Simulation summary

r2SCAN meta-GGA run on Zn2Ru2YB in P4/mmm, #123 finished: elastic shear modulus = 70.7 GPa, Young's modulus = 184 GPa, Poisson's coefficient ν = 0.30, density ρ = 7.78 g/cc, bulk modulus of elasticity = 153 GPa, Ranganathan–Ostoja-Starzewski anisotropy index = 1.0
r2SCAN+rVV10 run on LiOH·H2O in C2/m, #12 finished: elastic shear modulus = 17.4 GPa, Young's modulus = 45.3 GPa, Poisson's coefficient ν = 0.31, density ρ = 1.59 g/cc, bulk modulus of elasticity = 36.3 GPa, Ranganathan–Ostoja-Starzewski anisotropy index = 0.98 [lab value: density = 1.51 g/cm³ (monoclinic)]
r2SCAN meta-GGA run on Zr6GeBi2 in P-62m, #189 finished: elastic shear modulus = 55.1 GPa, Young's modulus = 142 GPa, Poisson's coefficient ν = 0.29, density ρ = 8.44 g/cc, bulk modulus of elasticity = 112 GPa, Ranganathan–Ostoja-Starzewski anisotropy index = 0.08
r2SCAN meta-GGA run on RuP in Pnma, #62 finished: elastic shear modulus = 101 GPa, Young's modulus = 260 GPa, Poisson's coefficient ν = 0.29, density ρ = 8.13 g/cc, bulk modulus of elasticity = 205 GPa, Ranganathan–Ostoja-Starzewski anisotropy index = 0.39 [lab value: density = 8.194 g/cm³ (x-ray)]